First-principles data

r²SCAN run on tetragonal MgHgSi2As4 [I-4] finished: lattice constant a = 5.900 Å, lattice constant c = 10.88 Å
r²SCAN run on tetragonal ZrTiN2 [I4_1/amd] finished: lattice constant a = 4.443 Å, lattice constant c = 8.815 Å
PBEsol run on NiAg4Al5 [Pm] finished: lattice constant a = 2.899 Å, lattice constant b = 4.204 Å, lattice constant c = 12.68 Å
r²SCAN run on cubic Mn [Fm-3m] finished: lattice constant a = 3.471 Å
r²SCAN run on hexagonal Ti5Si3 finished: lattice constant a = 7.448 Å, lattice constant c = 5.116 Å; vs measured: a = 7.448 Å (Mn5Si3 type)
r2SCAN+rVV10 run on rhombohedral SnSbAs2 [R3m] finished: lattice constant a = 3.952 Å, lattice constant c = 22.62 Å
r²SCAN run on InSbTe2 [R-3m], Bi substituting for Te, 7.14% Bi finished: lattice constant a = 4.467 Å, lattice constant c = 22.18 Å, mean distance from the doped site to its 6 nearest neighbours = 3.160 Å, change in volume per atom = -0.420 %
r²SCAN run on VCrFeGa [F-43m], Li substituting for Ga, 1 in 8 (remark: doubtful) finished: lattice constant a = 5.846 Å, mean distance from the doped site to its 8 nearest neighbours = 2.484 Å, change in volume per atom = 0.620 %
r²SCAN run on tetragonal La2Au4Al3Si [P-4m2] finished: lattice constant a = 4.436 Å, lattice constant c = 10.40 Å
PBEsol run on trigonal NaHgBiF6 [P3] finished: lattice constant a = 6.071 Å, lattice constant c = 3.676 Å
r²SCAN run on orthorhombic W2MoGe3Si3 [Fmm2], Zn_Si defect (next to 1 Ge, 4 Mo, 4 Si and 1 W), substituted fraction x = 1/12 finished: lattice constant a = 4.613 Å, lattice constant b = 4.613 Å, lattice constant c = 24.15 Å, mean distance from the doped site to its 10 nearest neighbours = 2.651 Å, change in volume per atom = 0.382 %
r²SCAN run on Zr5Ge3 [P63/mcm] finished: lattice constant a = 8.077 Å, lattice constant c = 5.625 Å; vs measured: a = 8.01 Å (D8_8)
r²SCAN run on Mg6TiO8 [Fm-3m], Ga substituting for Mg, 4.17% Ga finished: lattice constant a = 8.423 Å, mean distance from the doped site to its 6 nearest neighbours = 2.037 Å, change in volume per atom = -0.149 %
PBEsol run on Fe3PtNi2, (110) film, about 7 Å thick (on the ordered crystal's own axes) finished: lattice constant a = 3.646 Å, lattice constant b = 10.61 Å, mean distance to the nearest neighbour = 2.439 Å, height between the outermost atoms = 5.724 Å
r²SCAN run on cristobalite SiO2 [P4_12_12], Pd_Si defect, substituted fraction x = 1/8 finished: lattice constant a = 4.948 Å, lattice constant c = 7.422 Å, mean distance from the doped site to its 4 nearest neighbours = 1.908 Å, change in volume per atom = 3.951 %
r²SCAN run on trigonal Al8AsSb7 [P3m1] finished: lattice constant a = 4.314 Å, lattice constant c = 28.42 Å
r²SCAN run on rhombohedral Nb6Al7 [R-3m], Hg_Al defect (6-fold site), substituted fraction x = 1/28 finished: lattice constant a = 5.177 Å, lattice constant c = 27.47 Å, mean distance from the doped site to its 6 nearest neighbours = 2.655 Å, change in volume per atom = 0.479 %
r²SCAN run on rhombohedral Al4C3 [R-3m], Ag_Al defect (site 1 of 2), substituted fraction x = 1/16 finished: lattice constant a = 3.348 Å, lattice constant c = 25.33 Å, mean distance from the doped site to its 4 nearest neighbours = 2.214 Å, change in volume per atom = 2.455 %
r²SCAN run on β′-Mg9Si5, Mn_Si defect (site 3 of 3), substituted fraction x = 1/10 finished: lattice constant a = 7.281 Å, lattice constant c = 11.89 Å, mean distance from the doped site to its 9 nearest neighbours = 2.929 Å, change in volume per atom = 0.603 %
r²SCAN run on orthorhombic LaZn2GaGe [Imm2] finished: lattice constant a = 4.314 Å, lattice constant b = 4.346 Å, lattice constant c = 10.46 Å, density = 6.979 g/cm³, mean distance to the nearest neighbour = 2.635 Å, shortest distance between two atoms = 2.454 Å
r²SCAN run on tetragonal VPd5Cu4 [P4/mmm] finished: lattice constant a = 3.027 Å, lattice constant c = 14.70 Å, density = 10.32 g/cm³, mean distance to the nearest neighbour = 2.588 Å, shortest distance between two atoms = 2.569 Å
r²SCAN run on monoclinic Li2YScSe4 [P2/m], Pb_Sc defect, substituted fraction x = 1/4 finished: lattice constant a = 6.872 Å, lattice constant b = 3.995 Å, lattice constant c = 6.922 Å, mean distance from the doped site to its 6 nearest neighbours = 2.915 Å, change in volume per atom = 2.023 %
r²SCAN run on tetragonal CuIn3P2S2 [P-4m2] finished: lattice constant a = 4.081 Å, lattice constant c = 11.26 Å, density = 4.731 g/cm³, mean distance to the nearest neighbour = 2.457 Å, mean distance from In to its 4 nearest neighbours = 2.528 Å
r²SCAN run on tetragonal Ta2Co2AlSb [I-42d] finished: lattice constant a = 5.818 Å, lattice constant c = 11.63 Å
r²SCAN run on tetragonal RuRhNiAl3 [P4mm], Ga_Al defect (next to 6 Al, 4 Ni and 4 Ru), substituted fraction x = 1/12 finished: lattice constant a = 2.982 Å, lattice constant c = 8.633 Å, mean distance from the doped site to its 14 nearest neighbours = 2.707 Å, change in volume per atom = 0.085 %
r2SCAN+rVV10 run on rhombohedral BaTl2S2 [R-3m], In_Tl defect, substituted fraction x = 1/14 finished: lattice constant a = 4.389 Å, lattice constant c = 27.59 Å, mean distance from the doped site to its 3 nearest neighbours = 2.815 Å, change in volume per atom = -0.672 %
r²SCAN run on TaMo6 [R-3] finished: lattice constant a = 11.83 Å, lattice constant c = 2.757 Å
r²SCAN run on Rh5AuIn4 [P4/mmm], Pd substituting for Rh (next to 8 In and 6 Rh), 1 in 20 finished: lattice constant a = 3.213 Å, lattice constant c = 15.85 Å, mean distance from the doped site to its 14 nearest neighbours = 2.970 Å, change in volume per atom = 0.307 %
PBEsol run on SrNi4O8 [R-3m], S substituting for O (site 2 of 2), 1 in 16 (remark: doubtful: the cells may differ in a second way, such as a distortion that only some of them made, so their differences needn't come from the stated change) finished: lattice constant a = 5.676 Å, lattice constant c = 17.67 Å, mean distance from the doped site to its 3 nearest neighbours = 2.196 Å, change in volume per atom = 0.894 %
r²SCAN run on tetragonal CaNiSb2 [P4/nmm] finished: lattice constant a = 4.341 Å, lattice constant c = 9.938 Å
r²SCAN run on trigonal Sc3Cu4Sn2 [P31m] finished: lattice constant a = 6.655 Å, lattice constant c = 4.176 Å
r²SCAN run on tetragonal ZrV2Ru3 [P4/mmm] finished: lattice constant a = 2.984 Å, lattice constant c = 9.966 Å, density = 9.285 g/cm³, mean distance to the nearest neighbour = 2.600 Å, shortest distance between two atoms = 2.505 Å